- Sc2Fe3Si (P63/mmc, hexagonal): PBEsol+DMFT maximum long-time d-shell magnetic moment in the paramagnetic phase 0.934 μ_B, maximum instantaneous local moment of a d shell 1.954 μ_B, quasiparticle mass enhancement 2.331
- manganese aluminum (Pm-3m, cubic): LDA magnetic moment 0.9 Bohr magnetons per atom
- delafossite LaCuO2, Lu dopant on a La site, 1 out of 8: DSH calculated largest Eg near the Fermi energy 4.695 eV, calculated occupied-unoccupied gap 4.695 eV
- Y2Rh3PdGa4 (C222, orthorhombic): r2SCAN DOS near EF (about ±0.4 eV) 0.538 states/eV per atom